Calculated properties

MgCd3Te4 (I-42m), Te vacancy / r2SCAN+rVV10 with HSE06 band edges / E(2+/0) - E_VBM: 0.91 eV / E_CBM - E(2+/0): 1.10 eV
tetragonal YZnAsO (#129), arsenic on the oxygen site (As_O) / HSE06 hybrid DFT / acceptor ionization energy (0/1−): 1.24 eV / E_CBM - E(0/1−): 0.56 eV
HfO2 (Pca21), Sr on Hf's site next to interstitial H / PBE0 (remark: the host may rearrange around Sr_Hf–H_i(+2); the host may rearrange around Sr_Hf–H_i(+1)) / E(2+/1+) - E_VBM: 0.95 eV
monoclinic ordered Hf0.5Zr0.5O2 (#7), yttrium on the zirconium site (Y_Zr), ordered alloy / PBE0 (remark: the host may rearrange around Y_Zr(+1)) / E(1+/0) - E_VBM: 0.80 eV
Li2O (Fm-3m), N on O's site / HSE06 hybrid DFT / E(2+/1+) - E_VBM: 0.31 eV / E_CBM - E(2+/1+): 6.35 eV / E(1+/0) - E_VBM: 1.13 eV / donor ionization energy (1+/0): 5.52 eV / acceptor ionization energy (0/1−): 3.01 eV / E_CBM - E(0/1−): 3.65 eV
zinc-blende SiGe (F-43m), B on Ge's site next to B on Si's site, an ordered alloy / r2SCAN meta-GGA (remark: at or just beyond a band edge in HSE06) / E(0/2−) - E_VBM: -0.13 eV
hexagonal Tb3WO6(BO3) (#173), interstitial hydrogen atom (H_i) / HSE06 hybrid DFT (remark: 4f levels left out) / E(1+/0) - E_VBM: 3.93 eV / donor ionization energy (1+/0): 0.93 eV / acceptor ionization energy (0/1−): 4.22 eV / E_CBM - E(0/1−): 0.64 eV
m-ZrO2, hydrogen–carbon complex (H_i–C_O) / HSE06 hybrid DFT / E(3+/1+) - E_VBM: 2.71 eV / E_CBM - E(3+/1+): 2.50 eV / E(1+/1−) - E_VBM: 2.91 eV / E_CBM - E(1+/1−): 2.29 eV / E(1−/3−) - E_VBM: 4.94 eV / E_CBM - E(1−/3−): 0.26 eV
triclinic Ba2P2TeO9 (#2), oxygen monovacancy (V_O), 2i site at (0.47, 0.7, 0.81) / r2SCAN with HSE06 band edges (remark: further charges may be stable) / E(2+/0) - E_VBM: 2.62 eV / E_CBM - E(2+/0): 2.54 eV
4H-SiC (P63mc), C on Si's site next to interstitial F / r2SCAN meta-GGA (remark: the host may rearrange around C_Si–F_i(+1); C_Si–F_i can rearrange into a lower defect) / E(1+/1−) - E_VBM: 1.22 eV
Li2GeO3 (Cmc21), interstitial H / DD-RSH-CAM / E(1+/1−) - E_VBM: 6.22 eV / E_CBM - E(1+/1−): 1.88 eV
Si-I, chlorine–carbon complex (Cl_i–C_Si) / r2SCAN meta-GGA (remark: the host may rearrange around C_Si–Cl_i(0)) / E(1+/0) - E_VBM: 0.61 eV / acceptor ionization energy (0/1−): 0.83 eV
delafossite AgScO2 (#166), scandium self-interstitial (Sc_i) / HSE06 hybrid DFT (remark: further charges may be stable) / E(3+/2+) - E_VBM: 2.14 eV / E_CBM - E(3+/2+): 1.38 eV / E(2+/1+) - E_VBM: 2.31 eV / E_CBM - E(2+/1+): 1.20 eV / E(1+/0) - E_VBM: 2.80 eV / donor ionization energy (1+/0): 0.71 eV